Compound & Space group & Functional & Remark & Energy of formation [eV/atom] \\
\hline
B4AlP3As2 & Imm2 & HSE06 & doubtful: it includes the strain energy of another functional's geometry & -0.27 \\
Ba2ZnAsSb & Cmc2_1 & PET-OMat-S (machine-learned potential) & - & -0.86 \\
Y2TaNbO8 & C2 & SevenNet-0 (machine-learned potential) & - & -3.21 \\
Ni4In2Sn5Bi & P-42m & PBEsol & - & -0.17 \\
W4S6TeSe & Pm & LDA & doubtful: it includes the strain energy of another functional's geometry & -0.84 \\
W3MoSe4Te4 & Pm & LDA & - & -0.34 \\
CoPt2 & Cmcm & PBEsol & - & -0.07 \\
ScRu4Sn3 & I4/mmm & PBEsol & - & -0.38 \\
Ti6CoGa2 & P-62m & r2SCAN+rVV10 & - & -0.39 \\
HfZr3S6 & C2/m & HSE06 & doubtful: it includes the strain energy of another functional's geometry & -1.78 \\
MgGe2O3 & C2/m & PBEsol & - & -1.56 \\
Sn5Ge5Si6 & Cm & PBEsol+D3 & doubtful: it includes the strain energy of another functional's geometry & 0.13 \\
BaSr3Pd & I4mm & BLYP & doubtful: it includes the strain energy of another functional's geometry & -0.40 \\
HfZr2S3Se3 & Cm & PET-MAD-S 1.6 (machine-learned potential) & doubtful: it includes the strain energy of another functional's geometry & -1.69 \\
Zr4PtIn2Ga & I4/mmm & PBEsol & - & -0.57 \\
ZnReF6 & R-3 & r2SCAN & - & -2.43 \\
Ga3Al2P5 & C2 & PBEsol & - & -0.47 \\
WMoSi2 & P4mm & HSE06 & doubtful: it includes the strain energy of another functional's geometry & -0.34 \\
TiNbAu & P4/nmm & PET-MAD-S 1.6 (machine-learned potential) & - & -0.31 \\
Ti6FeCo3Zn2 & I4mm & r2SCAN & doubtful & -0.33 \\
Fe2Rh8Zn2Sn3Pb & I4/mmm & PBEsol & - & -0.29 \\
Pt4BiSb3Se4 & Cm & PBEsol & - & -0.41 \\
BaAu3TlIn2 & Pm & PBEsol & - & -0.45 \\
cabriite (Pd2CuSn) & - & LDA & doubtful: it includes the strain energy of another functional's geometry & -0.33 \\